Simulation summary

Task: estimate the r²SCAN result for LiYPt2Ge2 [P-3m1].
Answer: principal component of the electric field gradient at the platinum site 18.9 ×10²¹ V/m² and quadrupole asymmetry parameter for platinum 0.00